DFT results

r²SCAN run on Al [Fm-3m], cleavage through a sheet of interstitial C in the (111) plane, 3.63 C per nm² or 1 per 4 primitive cells of the plane, neutral cell, cut between atomic planes 2.30 Å apart (remark: not checked against measurements) finished: change in the relaxed work of separation per C atom (its segregation energy from the crystal to the new surface, negative if it embrittles) = -0.19 eV, relative change in the relaxed work of separation (from the pure crystal's) = -6.0 %, relaxed work of separation (both faces together) = 1.777 J/m²